Simulation summary

Task: estimate the DFT-r2SCAN result for trigonal N₂SZr₂ in P3̄m1 (-2.4% strain applied along the [0001] axis).
Answer: mean transverse strain 0.597 %

Task: estimate the DFT-r2SCAN result for rhombohedral La₂MgO₆Sn in R3̄ (+2.4% strain applied along the [0001] axis).
Answer: mean transverse strain -0.473 %

Q: What does DFT-r2SCAN give for rhombohedral ordered Ba₀.₂₅Ca₀.₇₅Ge₂ in R32 (-4.5% strain applied along the [0001] axis)?
A: The mean transverse strain is 1.090 %.

Task: estimate the DFT-r2SCAN result for CdHg5Te6 in P3m1 (-0.8% uniaxial strain along [0001]).
Answer: mean transverse strain 0.248 %

Q: What does DFT-PBEsol give for LaCoNiAs2 in I-4m2 (-1% uniaxial strain along [001])?
A: The mean transverse strain is 0.326 %.

Task: estimate the r2SCAN+rVV10 result for trigonal Mo₃Se₂Te₆Ti in P3m1 (-1% strain applied along the [11̄00] axis).
Answer: mean transverse strain 0.236 %

Q: What does DFT-r2SCAN give for tetragonal Hf₂MnRh in P4/mmm (-1.6% strain applied along the [110] axis)?
A: The mean transverse strain is 0.517 %.

Q: What does DFT-r2SCAN give for hexagonal Pt₂Te in P6₃/mmc (+1.5% strain applied along the [11̄00] axis)?
A: The mean transverse strain is -0.583 %.

Q: What does DFT-HSE06 give for tetragonal ordered Cd₀.₂₅Zn₀.₇₅O in P4̄m2 (+1% strain applied along the [001] axis)?
A: The mean transverse strain is -0.433 %.

Task: estimate the DFT-HSE06 result for hexagonal Al₄C₄Si (+2% strain applied along the [11̄00] axis).
Answer: mean transverse strain -0.391 %

Task: estimate the DFT-r2SCAN result for rhombohedral Hf₂PtV₃ in R3̄m (-0.75% strain applied along the [0001] axis).
Answer: mean transverse strain 0.261 %

Task: estimate the DFT-r2SCAN result for tetragonal AlB₄N₅ in I4̄m2 (+1% strain applied along the [110] axis).
Answer: mean transverse strain -0.219 %

Task: estimate the DFT-PBEsol result for tetragonal Ge₂SnTe₂Ti in P4mm (+1.2% strain applied along the [001] axis).
Answer: mean transverse strain -0.362 %

Task: estimate the DFT-r2SCAN result for trigonal Al₂As₂InP in P3m1 (+1% strain applied along the [0001] axis).
Answer: mean transverse strain -0.208 %

Task: estimate the DFT-r2SCAN result for 2H-ScCuO2 in P63/mmc (+2% uniaxial strain along [0001]).
Answer: mean transverse strain -0.674 %

Q: What does DFT-r2SCAN give for scheelite-type yttrium orthovanadate in I4₁/a (-1% strain applied along the [001] axis)?
A: The mean transverse strain is 0.274 %.

Task: estimate the DFT-PBEsol result for tetragonal bismuth oxyselenide in I4/mmm (+1.5% strain applied along the [001] axis).
Answer: mean transverse strain -0.282 %

Task: estimate the DFT-r2SCAN result for trigonal C₄SiTi₂V in P3m1 (-0.5% strain applied along the [112̄0] axis).
Answer: mean transverse strain 0.145 %

Q: What does DFT-r2SCAN give for geikielite (magnesium titanate) (-1.2% strain applied along the [11̄00] axis)?
A: The mean transverse strain is 0.352 %.

Task: estimate the DFT-r2SCAN result for CuAu-type In₀.₅Ga₀.₅As (+1% strain applied along the [001] axis).
Answer: mean transverse strain -0.325 %

Task: estimate the DFT-r2SCAN result for AlBP2 in P-4m2 (-1.5% uniaxial strain along [110]).
Answer: mean transverse strain 0.418 %

Task: estimate the DFT-r2SCAN result for InAl4PAs4 in R3m (-0.75% uniaxial strain along [0001]).
Answer: mean transverse strain 0.157 %

Task: estimate the DFT-r2SCAN result for CuPt-ordered In₀.₅Al₀.₅P (+1% strain applied along the [0001] axis).
Answer: mean transverse strain -0.211 %

Q: What does DFT-r2SCAN give for tetragonal BeCN₂ in I4̄m2 (+2% strain applied along the [001] axis)?
A: The mean transverse strain is -0.629 %.